- CaAg2SiSTe3 (space group Cm, monoclinic): HSE (remark: without LO-TO splitting) top zone-centre optical mode 483 cm⁻¹
- HfNiCuIn (space group F-43m, cubic): HSEsol (remark: without LO-TO splitting) top zone-centre optical mode 185 cm⁻¹
- IrCu3 (space group P63/mmc, hexagonal): MACE-MPA-0 (machine-learned potential) (remark: without LO-TO splitting) top zone-centre optical mode 224 cm⁻¹
- In3AlSb4 (space group P3m1, trigonal): GGA-PBEsol (remark: without LO-TO splitting) top zone-centre optical mode 301 cm⁻¹
- PdAuNiSn2 (space group P3m1, trigonal): SevenNet-0 (machine-learned potential) (remark: without LO-TO splitting) top zone-centre optical mode 179 cm⁻¹
- TaV3CN (space group Imm2, orthorhombic): PET-OMAD-S (machine-learned potential) (remark: without LO-TO splitting) top zone-centre optical mode 788 cm⁻¹
- Sr4N2HI (space group R-3m, rhombohedral): r²SCAN (remark: without LO-TO splitting) top zone-centre optical mode 752 cm⁻¹
- InAl7N5AsP2 (space group Pm, monoclinic): r²SCAN (remark: without LO-TO splitting) top zone-centre optical mode 726 cm⁻¹
- V5Mo (space group Cmmm, orthorhombic): HSE (remark: without LO-TO splitting) top zone-centre optical mode 294 cm⁻¹
- Be2SnSiP4 (space group I-4, tetragonal), +3% biaxial strain in the (001) plane, other dimensions held: GGA-PBEsol (remark: without LO-TO splitting) top zone-centre optical mode 560 cm⁻¹
- Co3PtMn4 (space group Im-3m, cubic): GGA-PBEsol (remark: without LO-TO splitting) top zone-centre optical mode 321 cm⁻¹
- V2SSe2Te (space group P3m1, trigonal): r2SCAN+rVV10 (remark: without LO-TO splitting) top zone-centre optical mode 345 cm⁻¹
- Ag2HgSiSe3Te (space group Cm, monoclinic), +1.5% biaxial strain in the (001) plane: PET-OMat-S (machine-learned potential) (remark: without LO-TO splitting) top zone-centre optical mode 365 cm⁻¹
- B2 RhAl, -3% biaxial strain in the (110) plane: r²SCAN (remark: without LO-TO splitting) top zone-centre optical mode 354 cm⁻¹
- Co2FeAl (space group Fm-3m, cubic): SevenNet-0 (machine-learned potential) (remark: without LO-TO splitting) top zone-centre optical mode 312 cm⁻¹
- AgCu2PTe4 (space group I-42m, tetragonal): PET-MAD-S 1.6 (machine-learned potential) (remark: without LO-TO splitting) top zone-centre optical mode 299 cm⁻¹
- CdZnGeSe4 (space group I-4): GGA-PBEsol (remark: without LO-TO splitting) top zone-centre optical mode 276 cm⁻¹
- KGaO2 (space group Pna21), on the lattice of KAlO2: r²SCAN (remark: without LO-TO splitting) top zone-centre optical mode 831 cm⁻¹
- HfCdZn (space group P4/nmm, tetragonal): GGA-PBEsol (remark: without LO-TO splitting) top zone-centre optical mode 167 cm⁻¹
- V4GaSn (space group P4/mmm, tetragonal), on the lattice of V4GaGe: SevenNet-l3i5 (machine-learned potential) (remark: without LO-TO splitting) top zone-centre optical mode 337 cm⁻¹
- Sc2PbSnO6 (space group R3, rhombohedral), +2% biaxial strain in the (0001) plane: r²SCAN (remark: without LO-TO splitting) top zone-centre optical mode 639 cm⁻¹
- Nb5Hf (space group C2/m, monoclinic), on the lattice of Nb5V: GGA-PBEsol (remark: without LO-TO splitting) top zone-centre optical mode 220 cm⁻¹
- HfRuCoGa (space group F-43m, cubic): HSE (remark: without LO-TO splitting) top zone-centre optical mode 242 cm⁻¹
- HfZrSnS6 (space group R3, rhombohedral), at 1 GPa: HSE06+D3(BJ) (remark: without LO-TO splitting) top zone-centre optical mode 350 cm⁻¹